First-principles data

monoclinic hafnium oxide (space group P21/c), Ca_Hf–Sr_Hf / HSE / metastable trap level Et − Ev (3-/4-) 1.97 eV / metastable trap depth Ec − Et (3-/4-) 3.71 eV
m-zirconia, Mg_Zr center / HSE / metastable trap level Et − Ev (0/-) 1.71 eV / metastable trap depth Ec − Et (0/-) 3.50 eV / metastable trap level Et − Ev (-/2-) 1.00 eV / metastable trap depth Ec − Et (-/2-) 4.20 eV
β-Ga2O3 (space group C2/m), Ga vacancy / r²SCAN (remark: v_Ga can rearrange into a lower defect) / metastable trap level Et − Ev (0/-) 0.44 eV
HZO (HfZrO4) (space group Pc), Al_Hf–Ga_Hf, alloy with ordered site occupancy / HSE / metastable trap level Et − Ev (-/2-) 1.41 eV / metastable trap depth Ec − Et (-/2-) 4.17 eV / metastable trap level Et − Ev (2-/3-) 5.58 eV / metastable trap depth Ec − Et (2-/3-) 0.00 eV
gallium nitride (GaN), S_N–N_i / r²SCAN (remark: S_N–N_i(+4) has rearranged away from the named sites; S_N–N_i(+4) may not be converged) / metastable trap level Et − Ev (4+/3+) -0.16 eV
α-quartz SiO2 (space group P3221), interstitial Li / HSE / metastable trap level Et − Ev (+/0) 7.43 eV / metastable trap depth Ec − Et (+/0) 0.35 eV
hexagonal lanthanum oxide, Ge_La–Vac_O / r²SCAN / metastable trap level Et − Ev (3+/2+) 2.95 eV / metastable trap level Et − Ev (2+/+) 1.21 eV / metastable trap level Et − Ev (+/0) 3.54 eV / metastable trap level Et − Ev (0/-) 3.20 eV / metastable trap level Et − Ev (-/2-) 3.69 eV / metastable trap level Et − Ev (2-/3-) 3.44 eV
cubic scandium oxide (space group Ia-3), Zr_Sc–H_i / HSE / metastable trap level Et − Ev (2+/+) 5.18 eV / metastable trap depth Ec − Et (2+/+) 0.52 eV / metastable trap level Et − Ev (+/0) 1.72 eV / metastable trap depth Ec − Et (+/0) 3.97 eV / metastable trap level Et − Ev (0/-) 5.59 eV / metastable trap depth Ec − Et (0/-) 0.11 eV